First-principles data

AM05 run on Cu₅Mg in P6/mmm finished: density of states within about 0.4 eV of the Fermi energy = 0.321 states/eV per atom
r2SCAN run on Mo₂W₂NbTa₂ in Amm2 finished: density of states within about 0.4 eV of the Fermi energy = 0.609 states/eV per atom, E_mix (ref. Ta₃W₂Mo₂ and Nb₃W₂Mo₂, both Fmmm) = 1.098 meV per atom
r2SCAN run on NiPt₆Cr in P4/mmm finished: density of states within about 0.4 eV of the Fermi energy = 1.159 states/eV per atom, spin polarisation of the electronic states near the Fermi level = 10.09 %, largest single-site spin moment (m_max) = 3.040 μ_B
AM05 run on tetrataenite (FeNi) finished: density of states within about 0.4 eV of the Fermi energy = 0.827 states/eV per atom, spin polarisation of the electronic states near the Fermi level = -37.37 %, largest single-site spin moment (m_max) = 2.638 μ_B [measured: Fe0.5Ni0.5 (alloy, Fm-3m): ordered moment 2.6 μB (for Fe, neutron diffraction and magnetometry)]
PBEsol run on Au₄Ni₃ in I4/mmm, neutral hydrogen interstitial (Hᵢ), 35 atoms per supercell finished: density of states within about 0.4 eV of the Fermi energy = 1.130 states/eV per atom, spin polarisation of the electronic states near the Fermi level = -22.16 %, cell spin magnetic moment = 3.797 μ_B, largest single-site spin moment (m_max) = 0.481 μ_B
LDA (VWN) run on RuRh6Pd in P4/mmm, neutral Rh vacancy (next to 2 Pd, 8 Rh and 2 Ru), 32-atom cell finished: density of states within about 0.4 eV of the Fermi energy = 1.286 states/eV per atom
vdW-DF-C09 run on Ba4Ag3Ga in Pmm2 finished: density of states within about 0.4 eV of the Fermi energy = 0.754 states/eV per atom
PBEsol run on ZrCrCN in R3m, hafnium substitutional on zirconium (Hf_Zr), 25% Hf doping (remark: not the ground state) finished: density of states within about 0.4 eV of the Fermi energy = 0.555 states/eV per atom, spin polarisation of the electronic states near the Fermi level = 49.21 %, cell spin magnetic moment = 8.675 μ_B, largest single-site spin moment (m_max) = 2.024 μ_B
BEEF-vdW run on cubic perovskite FeBaO₃ finished: density of states within about 0.4 eV of the Fermi energy = 0.274 states/eV per atom, spin polarisation of the electronic states near the Fermi level = -24.17 %, largest single-site spin moment (m_max) = 2.903 μ_B
r2SCAN run on Sn₃Rh₄As in Pm, nickel substitutional on rhodium (Ni_Rh) (next to 1 As, 2 Rh and 5 Sn), 1 in every 16 substituted finished: density of states within about 0.4 eV of the Fermi energy = 0.398 states/eV per atom
optB86b-vdW run on Ga₂Mn₂Se₅, silicon substitutional on gallium (Si_Ga) in a sheet, 25% Si doping (remark: not the ground state) finished: density of states within about 0.4 eV of the Fermi energy = 0.321 states/eV per atom, spin polarisation of the electronic states near the Fermi level = -12.52 %, cell spin magnetic moment = 19.14 μ_B, largest single-site spin moment (m_max) = 4.241 μ_B
PBEsol run on Ga₃InAsSb₃ in R3m, neutral gallium-on-indium antisite defect (Ga_In), 32 atoms per supercell finished: density of states within about 0.4 eV of the Fermi energy = 0.070 states/eV per atom